DFT results

| formula | space group | case | theory | remark | result |
|---|---|---|---|---|---|
| amorphous multicomponent oxide with In, Ga and Zn cations in a mole ratio of 4:2:3 | - | Ga atom (bonded to 4 O; 3.12 Å from the defect) at an O vacancy (charge 0; the missing O was bonded to 1 In, 1 Ga and 1 Zn; nearest metals In at 1.4 Å, Zn at 1.9 Å, Zn at 2.7 Å, Ga at 3.1 Å and In at 3.4 Å) | LAK on r2SCAN geometries | such values missed their lab check; a learned potential made the glass; the sign means little, as η is near 1 | ⁷¹Ga NMR quadrupolar coupling parameter C_Q -19.1 MHz |
| the reaction TaCl2* → TaCl* + Cl* on N-terminated ε-TaN(10-11) | - | - | harmonic transition-state theory on r2SCAN+rVV10//rev-vdW-DF2 | the same calculation in rev-vdW-DF2 missed its lab check on barriers | log10 of the rate constant of the forward reaction in s⁻¹ at 200 °C 10.8; log10 of the rate constant of the forward reaction in s⁻¹ at 300 °C 11.1; log10 of the rate constant of the forward reaction in s⁻¹ at 400 °C 11.4; log10(k_rev/s⁻¹) at 300 °C, per site at unit coverages 8.3 |
| formation of [RuO4]⁻ from aqueous [RuO3(OH)(H2O)] with release of H2O and H⁺ | - | - | LC-ωPBE-D3(BJ)/SMD//B3LYP-D4 with no outer waters and a literature proton hydration energy | the same calculation in ωB97M-V/SMD missed its lab check; the method's mean absolute error on like measurements is 4.1 log units | pK_a at 25 °C -3.3 |
| Ru | P63/mmc | Ru vacancy at the coherent twin boundary on (10-12) | r2SCAN meta-GGA | not checked against measurements; the reference site may not be converged | segregation energy E_seg at the fault-plane site with the smaller atomic volume, negative if segregation is favourable -1.126 eV |
| the reaction AlFI2* → AlFI* + I* on Al-terminated Al3Ta(110) | - | - | harmonic transition-state theory on optB88-vdW//rev-vdW-DF2 | the same calculation in rev-vdW-DF2 missed its lab check on barriers | log10 of the rate constant of the forward reaction in s⁻¹ at 200 °C 7.5; log10 of the rate constant of the forward reaction in s⁻¹ at 300 °C 8.3; log10 of the rate constant of the forward reaction in s⁻¹ at 400 °C 9.0; log10(k_rev/s⁻¹) at 300 °C, per site at unit coverages 12.1; log₁₀ of the surface reaction probability per collision from the gas phase at 300 °C 0.0 |
| gaseous Ge(OMe) | - | name: methoxogermanium | PBE0-D3(BJ)//ωB97X-D3(BJ) | not checked against measurements | ionization energy without geometry relaxation 6.94 eV; adiabatic ionization energy (AIE) 6.53 eV; vertical electron affinity (VEA) 0.58 eV; AEA 0.75 eV; vertical detachment energy of the anion 0.88 eV |
| the gas-phase dissociation WCl2Br⁻ → WCl2⁻ + Br | - | - | ωB97M-V//ωB97X-D3(BJ) | not checked against measurements; includes a large, rough spin-orbit shift; a ground state's spin is unsure | ΔE_diss(0 K) 3.54 eV |
| Mg substituting for W in amorphous W2C | - | site-averaged | r2SCAN meta-GGA | not checked against measurements; a learned potential made the glass | substitutional formation energy referenced to bulk Mg and bulk W 0.11 eV |
| amorphous InGaZnO4 of low density (5.53 g/cm³) | - | In atom (bonded to 5 O and 1 H; to 6 O without the defect; 1.89 Å from the defect) at interstitial H (charge -1; as H on metal; nearest metals Zn at 1.7 Å, In at 1.9 Å, Zn at 2.9 Å, In at 2.9 Å and In at 3.4 Å) | HSE06 on r2SCAN geometries | such values missed their lab check, which had only other elements; a learned potential made the glass; usually not the lowest form at this charge | ¹¹⁵In NMR quadrupolar coupling parameter C_Q -142 MHz |
| NiSi | #62 | Ag incorporated on the Si sublattice | r2SCAN meta-GGA | not checked against measurements | E_sol(Ag), μ_Ag = E_bulk(Ag), μ_Si = E_bulk(Si) 1.82 eV |
| Mo (bcc) sigma-5 (210)[001] symmetric tilt boundary containing Ta | - | 0.89 nm² per solute atom | DFT (PBEsol) | only its sign in r2SCAN was checked against measurements | ΔW_sep per solute atom (Rice-Wang), as-cleaved solute site, negative for embrittlement 0.13 eV |
| the gas-phase oxidative addition Ir(Me-amd)(CO) + NH3 → IrH(Me-amd)(NH2)(CO) | - | Me-amd: N,N'-dimethylacetamidinate | r2SCAN-D4//ωB97X-D3(BJ) | the same calculation in ωB97M-V missed its lab check on activation energies | activation enthalpy ΔH‡ at 298 K for the singlet pathway from isolated reactants -69.7 kJ/mol |
| first transition state in the aqueous oxidation of the Si-Si bond of SiH2(OH)-SiF3 (a cluster model of silicon) by HO2⁻ | - | 3 further explicit waters, etchant at 1 mol/L, multistep oxidation; at this point: Si-O forms and 3 H transfers | B3LYP-D4/C-PCM | - | interatomic distance r(Si-Si) for the bond to the departing group 2.354 Å; magnitude of the imaginary vibrational frequency 172 cm-1 |
| a free-standing (100) film of 5 cation layers cut from body-centred tetragonal (P42/mnm) ZnO | - | indexed on a 5.5 × 5.5 × 3.3 Å cell, bare | one-shot HSE06 on r2SCAN+rVV10 orbitals and geometries | not checked against measurements; the k-mesh can miss a band edge | average ionization potential of the two surfaces 6.93 eV; χ (mean of both faces) 4.25 eV; computed energy band gap (counting any surface states) 2.7 eV |
| Al | Fm-3m | free-standing 1.15 nm thick (111) film, 5 atomic layers, with 7.3 N atoms/nm² adsorbed in an ordered layer on the top face, 300 K, current along [10-1] | r2SCAN meta-GGA | not checked against measurements | ballistic-limit G/W (chemical potential shift Δμ = -0.2 eV) 9.65 G₀/nm; ballistic-limit G/W (chemical potential shift Δμ = -0.1 eV) 10.9 G₀/nm; ballistic-limit G/W (chemical potential shift Δμ = +0.1 eV) 10.8 G₀/nm; ballistic-limit G/W (chemical potential shift Δμ = +0.2 eV) 10.0 G₀/nm |
| zero-bias (short-circuit) wurtzite AlN(0001) capacitor with two LaO-terminated LaNiO3(001) contacts | - | abrupt single-domain model, 8 cation planes across the film, cubic perovskite LaNiO3 lattice-matched to the film by strain | LDA on r2SCAN+rVV10 geometries | the same calculation in HSE06 missed its lab check; an electrode reconstructed; a band edge is near the Fermi level in r2SCAN+rVV10, so carriers may spill into the film | electron SBH at the interface on the tail side of the polarization vector 4.11 eV; n-type SBH (polarization into the interface) 0.12 eV; φBp at the interface where P points from the electrode into the film 0.05 eV; p-type SBH (polarization into the interface) 4.05 eV |
| (2×2) phase of fcc-site O on Ir(111) at 1/4 ML coverage | - | C atom (bonded to 3 H and C; 2.7 Å above the adsorbate-free surface's top heavy atom) of intact adsorbed Ru(EtCp)2, adsorbed at an areal density of 0.98/nm² | RPBE ΔSCF on r2SCAN+rVV10 geometries | its lab check passed, but had no case like this; partly dissociated, with a bond stretched by over 18%; the hole is probably overscreened in this small cell | carbon 1s electron binding energy below the Fermi level after calibration against a single experimental peak 284.71 eV |
| SrPd2Ge2 | #139 | after r2SCAN structural relaxation | LAK | - | G/A (ballistic) across (001) 0.627 ×10¹⁵ S/m²; G/A (ballistic) across (100) 0.682 ×10¹⁵ S/m²; G/A (ballistic) across (110) 0.654 ×10¹⁵ S/m²; G/A (ballistic) across (101) 0.686 ×10¹⁵ S/m²; G/A (ballistic) across (111) 0.668 ×10¹⁵ S/m² |
| lone Li atom on a free-standing graphene membrane with a divacancy, 4 of its perimeter carbon atoms being replaced by O | - | at the relaxed adatom position | r2SCAN+rVV10 | the spin state depends on the k-mesh | Li magnetic moment (Hirshfeld) 0.00 μ_B; net spin magnetization 0 μ_B |
| amorphous multicomponent oxide with In, Ga and Zn cations in a mole ratio of 2:2:1 | - | O atom (bonded to 2 In, 1 Ga and 1 Zn at 1.92 to 2.29 Å), undefected host, quenched structure no. 5 | r2SCAN with semicore states | such values missed their lab check; a learned potential made the glass | ¹⁷O quadrupolar coupling constant C_Q -2.42 MHz |
| arsenic-substituted Al0.75Sc0.25N in the wurtzite structure at an anion-site concentration of 4.17% | - | fully relaxed Al36Sc12N46As2 supercell, one special quasi-random structure | r2SCAN meta-GGA | the same calculation in HSE06 missed its lab check | computed energy band gap (counting any defect levels) 2.9 eV |
| diamond cubic Si | - | complex formed by an interstitial Cu atom and a substitutional Zn atom, charge 0, spin 1/2, about Cs symmetry, nucleus: Si with 4 Si at 2.35 to 2.36 Å, 3.86 Å from the atom with the most spin, mean of 2 alike | DD-PBE0 on HSE06 geometries | - | atomic spin population (Voronoi partitioning) 0.023 electrons |
| zinc-blende GeSi | #216 | Sn incorporated on the Si sublattice, ordered cell, neutral defect density 1e20 cm⁻³ | HSE06 (partly with r2SCAN force constants) + T-matrix and Boltzmann transport | the same calculation in r2SCAN missed its lab check; the real, disordered material conducts heat much less well | average phonon-defect scattering rate at 0.5 THz 0.017 ns⁻¹; average phonon-defect scattering rate at 1 THz 0.36 ns⁻¹; average phonon-defect scattering rate at 1.5 THz 3.7 ns⁻¹; average phonon-defect scattering rate at 2 THz 72 ns⁻¹; average phonon-defect scattering rate at 3 THz 60 ns⁻¹; average phonon-defect scattering rate at 4 THz 39 ns⁻¹ |
| HfO2(-111) (monoclinic, clean surface) | - | surface O atom (bonded to Hf, and to W of the adsorbate; 0.6 Å above the adsorbate-free surface's top heavy atom) beside reacted WF6 (split into F5W (on Hf and O) and F (on Hf)), adsorbed at an areal density of 0.76/nm² | PBEsol ΔSCF on r2SCAN+rVV10 geometries | its lab check passed, but had no case like this; other products may be lower | O 1s binding energy (referenced to the vacuum level of the adsorbate-free surface, calibrated to one measured line) 536.09 eV; EB(O 1s) − EB(substrate O 1s) 0.43 eV |